A Zn atom (bonded to 4 O at 1.92 to 2.07 Å; 2.4 Å from the defect's centre; 6.1 Å into the amorphous InGaZnO4 from the other interface) at an O vacancy with added H (charge +3; 6.3 Å into the amorphous InGaZnO4 from the interface) in a stack of bilayer of a-SiO2 on top of a-InGaZnO4 was studied in HSE06 hybrid DFT (remark: one small model of the interface; includes a wider rearrangement of the stack; an unsure alignment; atoms move off their sites; the passivant doesn't stay bonded at the defect), where its intrinsic-atomic-orbital (IAO) charge of Zn (ground state) equals 1.51 e.